C40 NbGe2, at 300 K / r²SCAN (remark: metallic, and in good metals electrons carry most of the heat; the lattice part leaves out scattering by electrons, so may be too high) / electronic thermal conductivity from the Wiedemann–Franz law at 300 K: 13 W/(m K) / lattice thermal conductivity (k_L): 10 W/(m K) / isotope-pure lattice thermal conductivity (LTC): 11 W/(m K) / phonon thermal conductivity for a grain size of 100 nm: 6.4 W/(m K) / lattice component of thermal diffusivity: 4.1 mm²/s / constant-volume volumetric heat capacity ρc_v: 2.40 MJ/(m³ K) / heat-capacity-weighted anharmonic linewidth (% of frequency): 0.40; vs measured: thermal conductivity 0.31 W/(cm K), or 31 W/(m K)
NiCrO(PO4) (space group #15), at 600 K / r²SCAN+U / frequency at which the normalised accumulated lattice thermal conductivity for 100 nm crystallites reaches 50%: 116 cm⁻¹ / frequency at which the normalised accumulated lattice thermal conductivity for 100 nm crystallites reaches 90%: 295 cm⁻¹